| crystal | symmetry | case | functional | remark | result |
|---|---|---|---|---|---|
| alpha-quartz SiO2 | P3221 | C(O)-K(i) complex, charge 0, spin 1/2, about C1 symmetry, nucleus: Si with 3 O at 1.61 to 1.65 Å and 1 C at 1.84 Å, part of the defect, 1.84 Å from the atom with the most spin | HSE06 hybrid DFT | - | net spin on the atom (in its Voronoi cell) 0.022 electrons; net s spin on the atom (in its PAW sphere) -0.005 electrons; net p spin on the atom (in its PAW sphere) -0.003 electrons; net d spin on the atom (in its PAW sphere) 0.009 electrons |
| monoclinic ZrO2 | P21/c | Nb on Zr's site, charge -1, spin 1, about C1 symmetry, nucleus: Nb with 7 O at 2.11 to 2.28 Å, part of the defect and with the most spin | r2SCAN on HSE06 geometries | - | net spin on the atom (in its Voronoi cell) 1.392 electrons |
| ordered Hf0.5Zr0.5O2 | Pc | F(O)-Sc(Hf) complex, polar orthorhombic phase, Hf and Zr in alternate (001) planes, charge +1, spin 1/2, on the O site with 2 Hf and 1 Zr at a mean 2.11 Å, about C1 symmetry, nucleus: Hf with 7 O at 2.02 to 2.26 Å, 3.18 Å from the atom with the most spin | HSE06 hybrid DFT | a lower, rearranged state exists | net spin on the atom (in its Voronoi cell) -0.004 electrons; net d spin on the atom (in its PAW sphere) -0.004 electrons |
| zinc-blende GaAs | - | O(As)-Si(As) complex, charge -1, spin 1/2, about C1 symmetry, nucleus: As with 4 Ga at 2.44 to 2.47 Å, 2.47 Å from the atom with the most spin | HSE06 hybrid DFT | this charge is never the stable one | net spin on the atom (in its Voronoi cell) 0.054 electrons; net s spin on the atom (in its PAW sphere) 0.005 electrons; net p spin on the atom (in its PAW sphere) 0.019 electrons; net d spin on the atom (in its PAW sphere) 0.002 electrons |
| rutile SnO2 | P42/mnm | point defect Hg(Sn), charge 0, spin 1, about D2h symmetry, nucleus: Sn with 6 O at 2.05 to 2.07 Å, 3.75 Å from the atom with the most spin, mean of 4 alike | r2SCAN on HSE06 geometries | - | net spin on the atom (in its Voronoi cell) 0.000 electrons |
| 4H-SiC | P63mc | Mg(Si)-C(i) complex, 4H polytype, charge -1, spin 1/2, on the quasi-cubic site of Si, about Cs symmetry, nucleus: Si with 5 C at 1.85 to 1.95 Å, 1.95 Å from the atom with the most spin | DD-PBE0 on HSE06 geometries | - | net spin on the atom (in its Voronoi cell) 0.053 electrons |
| monoclinic HfO2 | P21/c | Si on Hf's site next to Sr on Hf's site, charge -1, spin 1/2, about C1 symmetry, nucleus: Hf with 7 O at 2.05 to 2.23 Å, 2.16 Å from the atom with the most spin | PBEsol on HSE06 geometries | this charge is never the stable one | net spin on the atom (in its Voronoi cell) -0.004 electrons |
| diamond cubic Si | - | Se(Si)-O(i) complex, charge +1, spin 1/2, about Cs symmetry, nucleus: Si with 1 O at 1.60 Å, 2 Si at 2.32 Å and 1 Se at 2.44 Å, 4.09 Å from the atom with the most spin | r2SCAN on HSE06 geometries | probably depends on the cell's size | net spin on the atom (in its Voronoi cell) 0.064 electrons |
| A-type La2O3 | - | Hf(La)-Zr(La) complex, charge +1, spin 1/2, about Cs symmetry, nucleus: La with 7 O at 2.36 to 2.79 Å, 6.49 Å from the atom with the most spin, mean of 2 alike | HSE06 hybrid DFT | this charge is never the stable one | net spin on the atom (in its Voronoi cell) 0.003 electrons; net d spin on the atom (in its PAW sphere) 0.002 electrons; net f spin on the atom (in its PAW sphere) 0.001 electrons |
| HfSiO4 | I41/amd | La(Hf)-V(O) complex, charge 0, spin 1/2, about Cs symmetry, nucleus: O with 1 Si at 1.64 Å and 2 Hf at 2.11 to 2.32 Å, 3.29 Å from the atom with the most spin, mean of 2 alike | r2SCAN on HSE06 geometries | this charge is never the stable one | net spin on the atom (in its Voronoi cell) 0.021 electrons |
| 3C-GaP | - | point defect Ti(Ga), charge -1, spin 1, about Td symmetry, nucleus: Ga with 4 P at 2.35 to 2.36 Å, 7.72 Å from the atom with the most spin, mean of 12 alike | r2SCAN on HSE06 geometries | - | net spin on the atom (in its Voronoi cell) 0.001 electrons |
| wurtzite GaN | P63mc | Cd on Ga's site next to Sn on Ga's site, charge +1, spin 1/2, about Cs symmetry, nucleus: Sn with 4 N at 2.02 to 2.05 Å, part of the defect, 5.2 Å from the atom with the most spin | DD-PBE0 on HSE06 geometries | - | net spin on the atom (in its Voronoi cell) 0.001 electrons |
| zinc-blende InP | - | P(In)-Si(In) complex, charge +2, spin 1/2, about Cs symmetry, nucleus: P with 1 P at 2.25 Å and 3 In at 2.63 to 2.66 Å, 4.29 Å from the atom with the most spin | DD-PBE0 on HSE06 geometries | - | net spin on the atom (in its Voronoi cell) 0.075 electrons |
| cubic diamond (C) | - | Mn substitutional, charge 0, spin 1/2, about D2d symmetry, nucleus: C with 3 C at 1.51 Å and 1 Mn at 1.76 Å, 1.76 Å from the atom with the most spin, mean of 4 alike | r2SCAN on HSE06 geometries | - | net spin on the atom (in its Voronoi cell) -0.021 electrons |
| monoclinic Ga2O3 | - | point defect Mo(Ga), charge +1, spin 1, on the Ga site with 6 O at a mean 2.00 Å, about C1 symmetry, nucleus: Mo with 6 O at 1.94 to 2.11 Å, part of the defect and with the most spin | DD-PBE0 on HSE06 geometries | - | net spin on the atom (in its Voronoi cell) 1.627 electrons |
| beta-Si3N4 | P63/m | Hf on Si's site next to Si on N's site, charge 0, spin 1/2, on the N site with 3 Si at a mean 1.74 Å, about C1 symmetry, nucleus: Si with 1 N at 2.03 Å and 2 Si at 2.34 to 2.35 Å, part of the defect and with the most spin | DD-PBE0 on HSE06 geometries | - | net spin on the atom (in its Voronoi cell) 0.419 electrons |
| alpha-Al2O3 | - | point defect Mo(i), charge +1, spin 1/2, about Ci symmetry, nucleus: Al with 6 O at 1.84 to 1.98 Å, 3.69 Å from the atom with the most spin, mean of 2 alike | r2SCAN on HSE06 geometries | - | net spin on the atom (in its Voronoi cell) 0.001 electrons |
| zinc-blende Si0.5Ge0.5 | - | vanadium interstitial defect, an ordered alloy, charge +1, spin 2, about Td symmetry, nucleus: Si with 4 Ge at 2.40 Å, 6.06 Å from the atom with the most spin, mean of 12 alike | DD-PBE0 on HSE06 geometries | the ground state is unsure; a mean over unlike nuclei or directions | net spin on the atom (in its Voronoi cell) 0.009 electrons |
| wurtzite AlN | P63mc | Si on Al's site next to Y on Al's site, charge 0, spin 1/2, about C1 symmetry, nucleus: Si with 4 N at 1.76 to 1.87 Å, part of the defect and with the most spin | DD-PBE0 on HSE06 geometries | - | net spin on the atom (in its Voronoi cell) 0.239 electrons |